DFT results

At the r2SCAN+rVV10 level, Cr substituting for Au in delta-AuSn [P63/mmc] (1 in 16) (remark: doubtful) shows a density of states within about 0.4 eV of the Fermi level of 0.329 states/eV per atom and a net spin moment of the cell of 4.413 μB.

According to HSEsol, a neutral Zn vacancy (4-fold site) in Ba2Au4Zn3Ga [P-4m2] (30-atom cell) has a density of states within about 0.4 eV of the Fermi level of 0.415 states/eV per atom.

At the DFT-r2SCAN level, V_Zn^{×} (site 5 of 6) in Zn10Ni2Sc [P-1] (periodic cell with 26 atoms) shows a density of states within about 0.4 eV of the Fermi level of 0.412 states/eV per atom.

According to DFT-r2SCAN, B_i^{×} in Ga2Pt4Sr [P42/mnm] (periodic cell with 28 atoms) has a density of states within about 0.4 eV of the Fermi level of 0.330 states/eV per atom.

According to DFT-PBEsol, Ta2Mo2Si2BC5 [P3m1] (far pair) has a density of states within about 0.4 eV of the Fermi level of 0.473 states/eV per atom.

At the DFT (LDA) level, Y6BiO12 [R-3] (remark: doubtful: a reported test of magnetic order or of stability may not show what is said of it) shows a density of states within about 0.4 eV of the Fermi level of 0.565 states/eV per atom.

According to AM05, ordered HfAs0.5P0.5 [R-3m] has a density of states within about 0.4 eV of the Fermi level of 0.404 states/eV per atom.

According to DFT-r2SCAN, CoPd7 [Fm-3m] has a density of states within about 0.4 eV of the Fermi level of 0.944 states/eV per atom, a spin polarisation near the Fermi level of -44.43 % and a largest spin moment on one atom of 2.398 μB.

According to r2SCAN+rVV10, Na_Ta in L12 Co3Ta (on 1 of 8 sublattice sites) has a density of states within about 0.4 eV of the Fermi level of 0.997 states/eV per atom.

According to DFT-PBEsol, Au substituting for Pt (site 1 of 4) in Pt9ZnIn2 [P4/mmm] (1 in 18) has a density of states within about 0.4 eV of the Fermi level of 0.695 states/eV per atom.

At the WC level, CaMgCu [P21/c] shows a density of states within about 0.4 eV of the Fermi level of 0.569 states/eV per atom.

According to DFT-HSE06, V_Sr^{×} in Fe3Sr2O3S2 [Pbam] (periodic cell with 40 atoms) has a density of states within about 0.4 eV of the Fermi level of 0.049 states/eV per atom, a spin polarisation near the Fermi level of -30.58 %, a net spin moment of the cell of 50 μB and a largest spin moment on one atom of 3.755 μB.

At the DFT-r2SCAN level, HgAg2Pd4 [Immm] shows a density of states within about 0.4 eV of the Fermi level of 0.670 states/eV per atom, a shear modulus (Hill average) of 41.07 GPa, a Young's modulus (Hill average) of 112.3 GPa, an energy of mixing from Pd4Ag3 and Pd4Hg3 in the Immm structure of -5.398 meV/atom, a Poisson's ratio (Hill average) of 0.367 and a longitudinal speed of sound in a polycrystal of 3.994 km/s.

According to DFT-PBEsol, Pd_Ag (site 4 of 9) in Sn4Ag9Au3 [P3m1] (2.78% Pd substitution) (remark: doubtful) has a density of states within about 0.4 eV of the Fermi level of 0.352 states/eV per atom.

According to DFT-PBEsol, Zn2BaSb2 [P-3m1] has a density of states within about 0.4 eV of the Fermi level of 0.084 states/eV per atom.

According to optPBE-vdW, ordered Ta0.5Nb0.5S2 [Pm] (remark: doubtful: the cells may differ in a second way, such as a distortion that only some of them made, so their differences needn't come from the stated change) has a density of states within about 0.4 eV of the Fermi level of 0.671 states/eV per atom and an energy of mixing from TaS2 and NbS2 in the R3m structure of -2.993 meV/atom.